1. Cu$_{2}$HS$_{6}$Ta$_{3}$ (P6$_{3}$/mcm), face: (0 0 1): a learned potential, on slabs that it relaxed and DFT didn't weighted surface energy ⟨γ⟩ from the Wulff construction (slabs optimised with an ML potential, not with DFT) 0.81 J/m^2, surface area share of the dominant form in the equilibrium morphology (slabs relaxed by ML potential, not DFT) 74 %, equilibrium morphology flatness from MLFF-optimised slabs without DFT re-optimisation 1.47, equilibrium crystal shape (ECS) elongation from MLFF-relaxed slabs without DFT relaxation 1, Wulff shape sphericity (MLIP-relaxed slabs, no DFT relaxation) 0.91, Wulff area fraction of {001} from slabs relaxed with a machine-learned potential and not with DFT 20 %
2. La2O3 (R-3m): a learned potential, on slabs that it relaxed and DFT didn't weighted surface energy ⟨γ⟩ from the Wulff construction (slabs optimised with an ML potential, not with DFT) 0.88 J/m^2, surface area share of the dominant form in the equilibrium morphology (slabs relaxed by ML potential, not DFT) 50 %, equilibrium morphology flatness from MLFF-optimised slabs without DFT re-optimisation 2.23, equilibrium crystal shape (ECS) elongation from MLFF-relaxed slabs without DFT relaxation 1, Wulff shape sphericity (MLIP-relaxed slabs, no DFT relaxation) 0.82
3. Cu29S4 (P4mm): a learned potential, on slabs that it relaxed and DFT didn't weighted surface energy ⟨γ⟩ from the Wulff construction (slabs optimised with an ML potential, not with DFT) 0.87 J/m^2, surface area share of the dominant form in the equilibrium morphology (slabs relaxed by ML potential, not DFT) 52 %, equilibrium morphology flatness from MLFF-optimised slabs without DFT re-optimisation 2.57, equilibrium crystal shape (ECS) elongation from MLFF-relaxed slabs without DFT relaxation 1, Wulff shape sphericity (MLIP-relaxed slabs, no DFT relaxation) 0.81
4. AlAs$_{3}$Ca$_{3}$ (Pnma): a learned potential, on slabs that it relaxed and DFT didn't weighted surface energy ⟨γ⟩ from the Wulff construction (slabs optimised with an ML potential, not with DFT) 0.83 J/m^2, surface area share of the dominant form in the equilibrium morphology (slabs relaxed by ML potential, not DFT) 31 %, equilibrium morphology flatness from MLFF-optimised slabs without DFT re-optimisation 1.13, equilibrium crystal shape (ECS) elongation from MLFF-relaxed slabs without DFT relaxation 1.22, Wulff shape sphericity (MLIP-relaxed slabs, no DFT relaxation) 0.90
5. O$_{8}$Sn$_{3}$Zr (P2$_{1}$2$_{1}$2): a learned potential, on slabs that it relaxed and DFT didn't weighted surface energy ⟨γ⟩ from the Wulff construction (slabs optimised with an ML potential, not with DFT) 1.70 J/m^2, surface area share of the dominant form in the equilibrium morphology (slabs relaxed by ML potential, not DFT) 48 %, equilibrium morphology flatness from MLFF-optimised slabs without DFT re-optimisation 1.12, equilibrium crystal shape (ECS) elongation from MLFF-relaxed slabs without DFT relaxation 1.01, Wulff shape sphericity (MLIP-relaxed slabs, no DFT relaxation) 0.94
6. As$_{10}$Cs$_{3}$Ga$_{13}$ (R$\bar{3}$): a learned potential, on slabs that it relaxed and DFT didn't weighted surface energy ⟨γ⟩ from the Wulff construction (slabs optimised with an ML potential, not with DFT) 0.66 J/m^2, surface area share of the dominant form in the equilibrium morphology (slabs relaxed by ML potential, not DFT) 22 %, equilibrium morphology flatness from MLFF-optimised slabs without DFT re-optimisation 1, equilibrium crystal shape (ECS) elongation from MLFF-relaxed slabs without DFT relaxation 1.04, Wulff shape sphericity (MLIP-relaxed slabs, no DFT relaxation) 0.96
7. Bi2Ni6O9 (P-3): a learned potential, on slabs that it relaxed and DFT didn't weighted surface energy ⟨γ⟩ from the Wulff construction (slabs optimised with an ML potential, not with DFT) 0.31 J/m^2, surface area share of the dominant form in the equilibrium morphology (slabs relaxed by ML potential, not DFT) 78 %, equilibrium morphology flatness from MLFF-optimised slabs without DFT re-optimisation 6.44, equilibrium crystal shape (ECS) elongation from MLFF-relaxed slabs without DFT relaxation 1, Wulff shape sphericity (MLIP-relaxed slabs, no DFT relaxation) 0.54
8. CsIrPt$_{3}$S$_{6}$Te$_{2}$ (P$\bar{3}$m1): a learned potential, on slabs that it relaxed and DFT didn't weighted surface energy ⟨γ⟩ from the Wulff construction (slabs optimised with an ML potential, not with DFT) 0.43 J/m^2, surface area share of the dominant form in the equilibrium morphology (slabs relaxed by ML potential, not DFT) 58 %, equilibrium morphology flatness from MLFF-optimised slabs without DFT re-optimisation 3.82, equilibrium crystal shape (ECS) elongation from MLFF-relaxed slabs without DFT relaxation 1, Wulff shape sphericity (MLIP-relaxed slabs, no DFT relaxation) 0.70
9. BiInO$_{3}$ (Pnma): a learned potential, on slabs that it relaxed and DFT didn't weighted surface energy ⟨γ⟩ from the Wulff construction (slabs optimised with an ML potential, not with DFT) 0.78 J/m^2, surface area share of the dominant form in the equilibrium morphology (slabs relaxed by ML potential, not DFT) 38 %, equilibrium morphology flatness from MLFF-optimised slabs without DFT re-optimisation 1.67, equilibrium crystal shape (ECS) elongation from MLFF-relaxed slabs without DFT relaxation 1, Wulff shape sphericity (MLIP-relaxed slabs, no DFT relaxation) 0.87
10. Cr$_{6}$KTe$_{8}$ (P$\bar{3}$): a learned potential, on slabs that it relaxed and DFT didn't weighted surface energy ⟨γ⟩ from the Wulff construction (slabs optimised with an ML potential, not with DFT) 0.50 J/m^2, surface area share of the dominant form in the equilibrium morphology (slabs relaxed by ML potential, not DFT) 49 %, equilibrium morphology flatness from MLFF-optimised slabs without DFT re-optimisation 1, equilibrium crystal shape (ECS) elongation from MLFF-relaxed slabs without DFT relaxation 1.28, Wulff shape sphericity (MLIP-relaxed slabs, no DFT relaxation) 0.94
11. Al$_{3}$CV$_{2}$ (P6$_{3}$/mmc), face: (0 0 1): a learned potential, on slabs that it relaxed and DFT didn't weighted surface energy ⟨γ⟩ from the Wulff construction (slabs optimised with an ML potential, not with DFT) 1.62 J/m^2, surface area share of the dominant form in the equilibrium morphology (slabs relaxed by ML potential, not DFT) 38 %, equilibrium morphology flatness from MLFF-optimised slabs without DFT re-optimisation 1.4, equilibrium crystal shape (ECS) elongation from MLFF-relaxed slabs without DFT relaxation 1, Wulff shape sphericity (MLIP-relaxed slabs, no DFT relaxation) 0.87, Wulff area fraction of {001} from slabs relaxed with a machine-learned potential and not with DFT 38 %
12. NiO$_{2}$Rb (C2/m): a learned potential, on slabs that it relaxed and DFT didn't weighted surface energy ⟨γ⟩ from the Wulff construction (slabs optimised with an ML potential, not with DFT) 0.37 J/m^2, surface area share of the dominant form in the equilibrium morphology (slabs relaxed by ML potential, not DFT) 62 %, equilibrium morphology flatness from MLFF-optimised slabs without DFT re-optimisation 1.68, equilibrium crystal shape (ECS) elongation from MLFF-relaxed slabs without DFT relaxation 2.52, Wulff shape sphericity (MLIP-relaxed slabs, no DFT relaxation) 0.76
13. Ba2ZnS3 (Pnma): a learned potential, on slabs that it relaxed and DFT didn't weighted surface energy ⟨γ⟩ from the Wulff construction (slabs optimised with an ML potential, not with DFT) 0.60 J/m^2, surface area share of the dominant form in the equilibrium morphology (slabs relaxed by ML potential, not DFT) 46 %, equilibrium morphology flatness from MLFF-optimised slabs without DFT re-optimisation 1.02, equilibrium crystal shape (ECS) elongation from MLFF-relaxed slabs without DFT relaxation 1.34, Wulff shape sphericity (MLIP-relaxed slabs, no DFT relaxation) 0.89
14. SrBiO3 (P21/c): a learned potential, on slabs that it relaxed and DFT didn't weighted surface energy ⟨γ⟩ from the Wulff construction (slabs optimised with an ML potential, not with DFT) 0.86 J/m^2, surface area share of the dominant form in the equilibrium morphology (slabs relaxed by ML potential, not DFT) 22 %, equilibrium morphology flatness from MLFF-optimised slabs without DFT re-optimisation 1.04, equilibrium crystal shape (ECS) elongation from MLFF-relaxed slabs without DFT relaxation 1.02, Wulff shape sphericity (MLIP-relaxed slabs, no DFT relaxation) 0.95
15. AsB$_{3}$O$_{6}$ (P2$_{1}$2$_{1}$2$_{1}$): a learned potential, on slabs that it relaxed and DFT didn't weighted surface energy ⟨γ⟩ from the Wulff construction (slabs optimised with an ML potential, not with DFT) 0.22 J/m^2, surface area share of the dominant form in the equilibrium morphology (slabs relaxed by ML potential, not DFT) 67 %, equilibrium morphology flatness from MLFF-optimised slabs without DFT re-optimisation 1.44, equilibrium crystal shape (ECS) elongation from MLFF-relaxed slabs without DFT relaxation 1.94, Wulff shape sphericity (MLIP-relaxed slabs, no DFT relaxation) 0.75
16. beta-K2SO4-type Ba$_{2}$O$_{4}$Si: a learned potential, on slabs that it relaxed and DFT didn't weighted surface energy ⟨γ⟩ from the Wulff construction (slabs optimised with an ML potential, not with DFT) 0.91 J/m^2, surface area share of the dominant form in the equilibrium morphology (slabs relaxed by ML potential, not DFT) 24 %, equilibrium morphology flatness from MLFF-optimised slabs without DFT re-optimisation 1.12, equilibrium crystal shape (ECS) elongation from MLFF-relaxed slabs without DFT relaxation 1.01, Wulff shape sphericity (MLIP-relaxed slabs, no DFT relaxation) 0.95
17. Cu$_{2}$Li$_{2}$N$_{2}$Sr (P4/mbm): a learned potential, on slabs that it relaxed and DFT didn't weighted surface energy ⟨γ⟩ from the Wulff construction (slabs optimised with an ML potential, not with DFT) 0.94 J/m^2, surface area share of the dominant form in the equilibrium morphology (slabs relaxed by ML potential, not DFT) 62 %, equilibrium morphology flatness from MLFF-optimised slabs without DFT re-optimisation 1, equilibrium crystal shape (ECS) elongation from MLFF-relaxed slabs without DFT relaxation 1.44, Wulff shape sphericity (MLIP-relaxed slabs, no DFT relaxation) 0.90
18. Ce6RuTe2 (P-62m): a learned potential, on slabs that it relaxed and DFT didn't weighted surface energy ⟨γ⟩ from the Wulff construction (slabs optimised with an ML potential, not with DFT) 0.98 J/m^2, surface area share of the dominant form in the equilibrium morphology (slabs relaxed by ML potential, not DFT) 29 %, equilibrium morphology flatness from MLFF-optimised slabs without DFT re-optimisation 1, equilibrium crystal shape (ECS) elongation from MLFF-relaxed slabs without DFT relaxation 1.16, Wulff shape sphericity (MLIP-relaxed slabs, no DFT relaxation) 0.97
19. K2BaAl3Si3 (P63/mcm), face: (0 0 1): a learned potential, on slabs that it relaxed and DFT didn't weighted surface energy ⟨γ⟩ from the Wulff construction (slabs optimised with an ML potential, not with DFT) 0.79 J/m^2, surface area share of the dominant form in the equilibrium morphology (slabs relaxed by ML potential, not DFT) 29 %, equilibrium morphology flatness from MLFF-optimised slabs without DFT re-optimisation 1.27, equilibrium crystal shape (ECS) elongation from MLFF-relaxed slabs without DFT relaxation 1, Wulff shape sphericity (MLIP-relaxed slabs, no DFT relaxation) 0.96, Wulff area fraction of {001} from slabs relaxed with a machine-learned potential and not with DFT 16 %
20. Br$_{2}$C$_{12}$Pr (Immm): a learned potential, on slabs that it relaxed and DFT didn't weighted surface energy ⟨γ⟩ from the Wulff construction (slabs optimised with an ML potential, not with DFT) 0.33 J/m^2, surface area share of the dominant form in the equilibrium morphology (slabs relaxed by ML potential, not DFT) 85 %, equilibrium morphology flatness from MLFF-optimised slabs without DFT re-optimisation 17.16, equilibrium crystal shape (ECS) elongation from MLFF-relaxed slabs without DFT relaxation 1.01, Wulff shape sphericity (MLIP-relaxed slabs, no DFT relaxation) 0.33
21. BiHfTa$_{2}$ (P4/nmm): a learned potential, on slabs that it relaxed and DFT didn't weighted surface energy ⟨γ⟩ from the Wulff construction (slabs optimised with an ML potential, not with DFT) 0.61 J/m^2, surface area share of the dominant form in the equilibrium morphology (slabs relaxed by ML potential, not DFT) 73 %, equilibrium morphology flatness from MLFF-optimised slabs without DFT re-optimisation 5.3, equilibrium crystal shape (ECS) elongation from MLFF-relaxed slabs without DFT relaxation 1, Wulff shape sphericity (MLIP-relaxed slabs, no DFT relaxation) 0.61
22. Cu$_{2}$GeKSe$_{4}$ (I$\bar{4}$2m): a learned potential, on slabs that it relaxed and DFT didn't weighted surface energy ⟨γ⟩ from the Wulff construction (slabs optimised with an ML potential, not with DFT) 0.28 J/m^2, surface area share of the dominant form in the equilibrium morphology (slabs relaxed by ML potential, not DFT) 41 %, equilibrium morphology flatness from MLFF-optimised slabs without DFT re-optimisation 1, equilibrium crystal shape (ECS) elongation from MLFF-relaxed slabs without DFT relaxation 1.26, Wulff shape sphericity (MLIP-relaxed slabs, no DFT relaxation) 0.89
23. FeO$_{4}$Zn$_{3}$ (Pmn2$_{1}$): a learned potential, on slabs that it relaxed and DFT didn't weighted surface energy ⟨γ⟩ from the Wulff construction (slabs optimised with an ML potential, not with DFT) 1.16 J/m^2, surface area share of the dominant form in the equilibrium morphology (slabs relaxed by ML potential, not DFT) 27 %, equilibrium morphology flatness from MLFF-optimised slabs without DFT re-optimisation 1.08, equilibrium crystal shape (ECS) elongation from MLFF-relaxed slabs without DFT relaxation 1.19, Wulff shape sphericity (MLIP-relaxed slabs, no DFT relaxation) 0.91
24. Mo$_{7}$S$_{13}$ (Pmma): a learned potential, on slabs that it relaxed and DFT didn't weighted surface energy ⟨γ⟩ from the Wulff construction (slabs optimised with an ML potential, not with DFT) 0.50 J/m^2, surface area share of the dominant form in the equilibrium morphology (slabs relaxed by ML potential, not DFT) 73 %, equilibrium morphology flatness from MLFF-optimised slabs without DFT re-optimisation 4.8, equilibrium crystal shape (ECS) elongation from MLFF-relaxed slabs without DFT relaxation 1.22, Wulff shape sphericity (MLIP-relaxed slabs, no DFT relaxation) 0.59
25. Be3Al2Si6O18 (P6/mcc): a learned potential, on slabs that it relaxed and DFT didn't weighted surface energy ⟨γ⟩ from the Wulff construction (slabs optimised with an ML potential, not with DFT) 1.93 J/m^2, surface area share of the dominant form in the equilibrium morphology (slabs relaxed by ML potential, not DFT) 44 %, equilibrium morphology flatness from MLFF-optimised slabs without DFT re-optimisation 1, equilibrium crystal shape (ECS) elongation from MLFF-relaxed slabs without DFT relaxation 1.1, Wulff shape sphericity (MLIP-relaxed slabs, no DFT relaxation) 0.94
26. CaLaPt4 (F-43m), face: (1 0 0): a learned potential, on slabs that it relaxed and DFT didn't weighted surface energy ⟨γ⟩ from the Wulff construction (slabs optimised with an ML potential, not with DFT) 1.79 J/m^2, surface area share of the dominant form in the equilibrium morphology (slabs relaxed by ML potential, not DFT) 27 %, equilibrium morphology flatness from MLFF-optimised slabs without DFT re-optimisation 1, equilibrium crystal shape (ECS) elongation from MLFF-relaxed slabs without DFT relaxation 1, Wulff shape sphericity (MLIP-relaxed slabs, no DFT relaxation) 0.98, Wulff area fraction of {100} from slabs relaxed with a machine-learned potential and not with DFT 15 %
27. Pt2Ga3 (P-3m1), face: (0 0 1): a learned potential, on slabs that it relaxed and DFT didn't weighted surface energy ⟨γ⟩ from the Wulff construction (slabs optimised with an ML potential, not with DFT) 1.31 J/m^2, surface area share of the dominant form in the equilibrium morphology (slabs relaxed by ML potential, not DFT) 61 %, equilibrium morphology flatness from MLFF-optimised slabs without DFT re-optimisation 1, equilibrium crystal shape (ECS) elongation from MLFF-relaxed slabs without DFT relaxation 1.07, Wulff shape sphericity (MLIP-relaxed slabs, no DFT relaxation) 0.91, Wulff area fraction of {001} from slabs relaxed with a machine-learned potential and not with DFT 6 %
28. Ca$_{4}$Fe$_{2}$KO$_{11}$SbTi (P2$_{1}$): a learned potential, on slabs that it relaxed and DFT didn't weighted surface energy ⟨γ⟩ from the Wulff construction (slabs optimised with an ML potential, not with DFT) 0.37 J/m^2, surface area share of the dominant form in the equilibrium morphology (slabs relaxed by ML potential, not DFT) 77 %, equilibrium morphology flatness from MLFF-optimised slabs without DFT re-optimisation 6.15, equilibrium crystal shape (ECS) elongation from MLFF-relaxed slabs without DFT relaxation 1.05, Wulff shape sphericity (MLIP-relaxed slabs, no DFT relaxation) 0.55
29. N$_{6}$Ti$_{5}$ (Cmmm): a learned potential, on slabs that it relaxed and DFT didn't weighted surface energy ⟨γ⟩ from the Wulff construction (slabs optimised with an ML potential, not with DFT) 1.51 J/m^2, surface area share of the dominant form in the equilibrium morphology (slabs relaxed by ML potential, not DFT) 38 %, equilibrium morphology flatness from MLFF-optimised slabs without DFT re-optimisation 1.18, equilibrium crystal shape (ECS) elongation from MLFF-relaxed slabs without DFT relaxation 1.11, Wulff shape sphericity (MLIP-relaxed slabs, no DFT relaxation) 0.80
30. GaKS$_{2}$ (I$\bar{4}$2d), face: (0 0 1): a learned potential, on slabs that it relaxed and DFT didn't weighted surface energy ⟨γ⟩ from the Wulff construction (slabs optimised with an ML potential, not with DFT) 0.51 J/m^2, surface area share of the dominant form in the equilibrium morphology (slabs relaxed by ML potential, not DFT) 46 %, equilibrium morphology flatness from MLFF-optimised slabs without DFT re-optimisation 1, equilibrium crystal shape (ECS) elongation from MLFF-relaxed slabs without DFT relaxation 1.19, Wulff shape sphericity (MLIP-relaxed slabs, no DFT relaxation) 0.92, Wulff area fraction of {001} from slabs relaxed with a machine-learned potential and not with DFT 2 %
31. C$_{7}$Ti$_{8}$ (P4$_{3}$32): a learned potential, on slabs that it relaxed and DFT didn't weighted surface energy ⟨γ⟩ from the Wulff construction (slabs optimised with an ML potential, not with DFT) 2.29 J/m^2, surface area share of the dominant form in the equilibrium morphology (slabs relaxed by ML potential, not DFT) 100 %, equilibrium morphology flatness from MLFF-optimised slabs without DFT re-optimisation 1, equilibrium crystal shape (ECS) elongation from MLFF-relaxed slabs without DFT relaxation 1, Wulff shape sphericity (MLIP-relaxed slabs, no DFT relaxation) 0.81
32. Bi$_{2}$Ho$_{6}$Mg (P$\bar{6}$2m), face: (0 0 1): a learned potential, on slabs that it relaxed and DFT didn't weighted surface energy ⟨γ⟩ from the Wulff construction (slabs optimised with an ML potential, not with DFT) 1.01 J/m^2, surface area share of the dominant form in the equilibrium morphology (slabs relaxed by ML potential, not DFT) 42 %, equilibrium morphology flatness from MLFF-optimised slabs without DFT re-optimisation 1, equilibrium crystal shape (ECS) elongation from MLFF-relaxed slabs without DFT relaxation 1, Wulff shape sphericity (MLIP-relaxed slabs, no DFT relaxation) 0.96, Wulff area fraction of {001} from slabs relaxed with a machine-learned potential and not with DFT 7 %